Calculated properties

* a 3-layer stack of WS2 in AbA BaB AbA stacking, sites lettered from the bottom, anions in capitals: optB86b-vdW (remark: not checked against measurements) vdW gap d_vdW between layers 1 and 2 from the bottom (atomic plane to atomic plane) 3.076 angstrom, vdW gap d_vdW between layers 2 and 3 from the bottom (atomic plane to atomic plane) 3.076 angstrom
* a 4-layer stack of BN in Ab Ba Ac Ca stacking, sites lettered from the bottom, anions in capitals: r²SCAN+rVV10 vdW gap d_vdW between layers 1 and 2 from the bottom (atomic plane to atomic plane) 3.285 angstrom, vdW gap d_vdW between layers 2 and 3 from the bottom (atomic plane to atomic plane) 3.265 angstrom, vdW gap d_vdW between layers 3 and 4 from the bottom (atomic plane to atomic plane) 3.289 angstrom